compound & space group & case & method & remark & result \\
\hline
L12 ZrIr3 & Pm-3m & r2SCAN structure & r2SCAN + SOC + Boltzmann transport with a constant mean free path & the same calculation in r2SCAN missed its lab check & ordinary Hall coefficient R0 in the weak-field limit at 295 K (negative for electron-like carriers) 1.65 ×10⁻¹⁰ m³/C \\
low-density a-InGaZnO4 (ρ = 5.53 g/cm³) & - & O atom (bonded to 2 In, 1 Ga and 1 Zn at 1.91 to 2.31 Å), defect-free, quenched sample 5 & r2SCAN with semicore states & such values missed their lab check; a learned potential made the glass & nuclear quadrupole coupling constant C_Q of ¹⁷O 1.82 MHz \\
a-HfO2 slab with 6.7 surface OH per nm² & - & reaction O-[C6H11]* + HfCp(NMe2)3 → O-Hf(C5H5)(NMe2)2* + [C6H11]NMe2 (HfCp(NMe2)3 = (cyclopentadienyl)tris(dimethylamido)hafnium) at a full inhibitor layer of 3-hexyne (bound by hexyne + H* → C6H11*; 2.5 per nm²), less one molecule per cell,, 1.19 nm² cell, gas at 10 Pa & transition-state theory on ωB97M-V//r2SCAN+rVV10 & not checked against measurements; an unconfirmed saddle; one patch of a glass that a learned potential made; with estimated vibrations & common logarithm of the net per-site reaction rate in s⁻¹ at 150 °C, competition from other reactions ignored -7.7; common logarithm of the net per-site reaction rate in s⁻¹ at 250 °C, competition from other reactions ignored -7.0; common logarithm of the net per-site reaction rate in s⁻¹ at 350 °C, competition from other reactions ignored -6.5 \\
gas-phase reaction GaH → Ga + H & - & - & r2SCAN-D4//PBE0-D3(BJ) & not checked against measurements & ΔH_diss(298 K) of the bond 268.2 kJ/mol \\
aqueous reaction Si(NH2)2F-NH2 + F⁻ (Si–N cleavage, SiN_x cluster model) & - & 3 further explicit waters, etchant at 1 mol/L, associative path & r2SCAN-D4/SMD//B3LYP-D4 & this method missed its lab check; the change with temperature is unreliable; ωB97M-V's Si-N barriers are far below those from measured etch rates & base-10 logarithm of the per-bond Eyring rate in s⁻¹ at 80 °C and an etchant concentration of 1 mol L⁻¹ 0.4 \\
a-In–Ga–Zn–O with cation ratio In:Ga:Zn = 1:2:1 & - & O vacancy (charge +1; the missing O was bonded to 1 In, 1 Ga and 1 Zn; nearest metals Ga at 1.9 Å, In at 2.1 Å, Zn at 2.1 Å, Zn at 3.4 Å and Ga at 3.5 Å) & hybrid DFT (HSE06) & not checked against measurements; a learned potential made the glass & energy measured from the midpoint of the two neighbouring charge states' energies (never thermodynamically stable if positive) 0.81 eV \\
Si-Ge bond breaking by HF(aq) in SiGe modeled as a Si(GeH3)3-GeH3 cluster & - & 3 further explicit waters, etchant at 1 mol/L, associative path & B3LYP-D4/C-PCM & this method missed its lab check; rough, as its top isn't a saddle; ωB97M-V's barriers for Ge and SiGe are far above those from measured etch rates & Gibbs free energy rise ΔG (25 °C, between the two barrier-defining points of ωB97M-V) 141.1 kJ/mol \\
an adlayer of acac on Al/Ni-terminated NiAl(110) & - & 1.64 nm² cell, acac: acetylacetonate & RPBE//rev-vdW-DF2 & not checked against measurements; the surface itself rearranges; at best metastable in rev-vdW-DF2; may be far too high, as forms that rebuild the surface were set aside & E_f/adsorbate (mean) at 4.9 per nm², gas references CH4, H2O and H2 7.59 eV \\
α-cristobalite SiO2(101) slab terminated with OCH3 at 4.9 groups/nm² & - & reaction aniline → C6H6N(CH3)* + H* (in which the surface's O-C bond parts, with what it took from the surface in brackets), 1.63 nm² cell & r2SCAN+rVV10 & - & H–O separation at the saddle point for the bond that forms 1.59 Å; N–C separation at the saddle point for the bond that forms 2.28 Å; dTS(O–C) of the bond cleaved in the reaction 2.21 Å; lower bound for the imaginary normal-mode frequency of the first-order saddle point 501 1/cm \\
gaseous CH2CCCCH2 & - & 10 Pa in 100 Pa of N2 & unimolecular rate theory on ωB97M(2)//PBE0-D3(BJ) & the same calculation in ωB97M-V missed its lab check on main-group rates; faster routes may be missing & upper bound on the total one-step unimolecular decomposition rate constant, as log10(k/s⁻¹), at 100 °C -29.5; upper bound on the total one-step unimolecular decomposition rate constant, as log10(k/s⁻¹), at 200 °C -19.6; upper bound on the total one-step unimolecular decomposition rate constant, as log10(k/s⁻¹), at 300 °C -13.1; upper bound on the total one-step unimolecular decomposition rate constant, as log10(k/s⁻¹), at 400 °C -8.6; lower bound on the temperature at which the total one-step unimolecular decomposition rate reaches 0.01 s⁻¹ 635 °C \\
the reaction NiCp(NO)* → Ni(NO)* + (Cp)* on Ni/Si-terminated NiSi(111) & - & - & rev-vdW-DF2 & DFT didn't follow the whole path & transition-state Ni–C bond length for the bond being broken 2.55 Å; TS imaginary mode frequency with a frozen slab (absolute value) 68 1/cm; net charge on the adsorbate at the saddle point (Bader partitioning) -2.04 e; zero-point energy correction to the forward activation energy -0.07 eV \\
wurtzite GaN alloyed with Er at 16.7% of the cation sites & - & stress-free, one quasi-random Ga40Er8N48 cell, single domain & r2SCAN+rVV10 & - & frozen-ion piezoelectric stress coefficient e33 -0.86 C/m²; relaxed-ion minus clamped-ion piezoelectric constant e33 2.16 C/m²; clamped-ion C33 395 GPa \\
the gas-phase ion-pair formation e⁻ + COCl2 → ClCO⁺ + Cl⁻ + e⁻ & - & - & PBE0-D3(BJ)//ωB97X-D3(BJ) & not checked against measurements & thermodynamic threshold (T = 0 K) 8.22 eV \\
clean Ge(001)-2×1 & - & reaction Si3H8(g) → SiH(SiH3)2* + H* (dissociative adsorption) at neighbouring atoms of two dimers in one row (bare Ge and bare Ge), 2.56 nm² cell & rev-vdW-DF2//r2SCAN+rVV10 & not checked against measurements & pre-reaction adsorption energy, negative when bound -0.63 eV; energy of the product relative to the separated reactants -1.41 eV \\
the gas-phase dissociative ionization e⁻ + YFCl2 → YCl2⁺ + F + 2 e⁻ & - & - & r2SCAN-D4//ωB97X-D3(BJ) & not checked against measurements & thermodynamic threshold (T = 0 K) 13.31 eV \\
hexagonal La5Pb3P & P63/mcm & r2SCAN structure & LAK + Boltzmann transport with a constant relaxation time & the same calculation in r2SCAN missed its lab check on Hall coefficients for a constant mean free path; its Fermi surface is small, so slight doping could change this greatly; the mean Hall coefficient's sign depends on the scattering that is assumed & initial slope dρ_H/dB of the ordinary Hall resistivity for B ∥ a at 295 K (negative if electron-like) 210 ×10⁻¹⁰ m³/C; ordinary weak-field Hall coefficient at 295 K with the field along the c axis (negative for electron-like carriers) -230 ×10⁻¹⁰ m³/C; ordinary ⟨RH⟩ (295 K, B → 0, orientation average) 63.6 ×10⁻¹⁰ m³/C \\
aqueous cleavage of the Si-As bond of SiH2(OH)-AsH2 (a cluster model of arsenic-doped silicon) by water & - & 3 further explicit waters, in pure water, direct path with no adduct & ωB97M-V/SMD//B3LYP-D4 & this method missed its lab check & gas-phase electronic energy component of the Gibbs free energy of activation at 25 °C 123.5 kJ/mol; ΔΔG‡_solv (continuum model, 25 °C) -85.3 kJ/mol; zero-point correction to the Gibbs free energy barrier at 25 °C 2.8 kJ/mol; thermal enthalpy term ΔH‡_therm of the Gibbs energy of activation at 25 °C 0.6 kJ/mol; ΔG‡ − ΔH‡ at 25 °C (entropic term, −TΔS‡) 35.5 kJ/mol \\
interstitial H near the interface of Al2O3 on As-terminated In0.5Ga0.5As(001) & - & 9.2 Å into the In0.5Ga0.5As from interface 1, the upper As-terminated (001) face of In0.5Ga0.5As against Al2O3, bonded to 1 As + 1 In at charge +1, bonded to 1 Ga at charge -1 & hybrid DFT (HSE06) & one site in one model; one charge is only metastable; its depth differs with its charge; this method missed its lab check & Et − Ev (+1/-1), In0.5Ga0.5As 0.77 eV; trap depth below the In0.5Ga0.5As conduction band edge, +1/-1 transition -0.25 eV; ε(+1/-1) − E_VBM, a-Al2O3 4.83 eV; (+1/-1) charge transition level below the CBM of amorphous Al2O3 0.61 eV \\
Ti(CH3) adsorbed on C54-TiSi2(111) with Si termination & - & - & RPBE//rev-vdW-DF2 & the same calculation in rev-vdW-DF2 missed its lab check & energy of formation from Ti(s), CH4(g) and H2(g) 0.11 eV \\
pristine W(110) & - & reaction HfCp(NMe2)3 → Hf(C5H5)(NMe2)2* + NMe2* (HfCp(NMe2)3 = (cyclopentadienyl)tris(dimethylamido)hafnium) at a full inhibitor layer of trimethylamine (bound by NMe3 → C3H8N* + ½ H2; 3.4 per nm²), less one molecule per cell,, 1.48 nm² cell, gas at 10 Pa & transition-state theory on optB88-vdW//r2SCAN+rVV10 & not checked against measurements; from a constrained structure, not a true saddle; the inhibitors move aside, over an unknown barrier; with estimated vibrations & log10 of the forward rate constant from the adsorbed state (s⁻¹) at 250 °C -24.9 \\
loss of one I atom from adsorbed Hf(NH2)I2 to the Hf/N-terminated HfN(100) surface, leaving Hf(NH2)I* and I* & - & - & harmonic transition-state theory on RPBE//rev-vdW-DF2 & the program warned about an electronic state & lg(k_rev/s⁻¹) at 300 °C, site-normalised, unit coverages 9.2 \\
a free-standing (110) film of 6 cation layers cut from tetragonal (P42/nmc) Hf0.5Zr0.5O2 & - & indexed on a 3.6 × 3.6 × 5.2 Å cell, Hf and Zr in alternate planes, at +3% biaxial strain, bare, held to its symmetry & r2SCAN+rVV10 & not checked against measurements & in-plane normal stress of the equally strained bulk along the 5.21 Å lattice vector (positive in tension) 13.42 GPa; bulk stress σyy at the same strain (y in-plane and perpendicular to the 5.21 Å cell edge, tension positive) 8.61 GPa; in-plane shear stress along the 5.21 Å cell axis (absolute value, bulk reference at the same strain) 0.00 GPa \\
Si(001)-2x1:H containing one C atom in the subsurface position right below the reaction site & - & reaction H* + H* → H2(g) (recombinative desorption) at the two atoms of one dimer (Si-H and Si-H), 2.36 nm² cell & HSE06-D3(BJ)//r2SCAN+rVV10 with a CCSD(T) cluster correction & not checked against measurements & energy change of reaction, final state = separated products 2.28 eV; reaction energy with products still adsorbed 2.20 eV; desorption energy of the gas-phase product 0.08 eV \\
the reaction AlClF2* → AlF2* + Cl* on Al/Co-terminated CoAl(110) & - & - & r2SCAN+rVV10//rev-vdW-DF2 & this method puts whole depositions too far uphill; the slab's lower magnetic state isn't used & ΔE of reaction with adsorbates at infinite separation -0.22 eV \\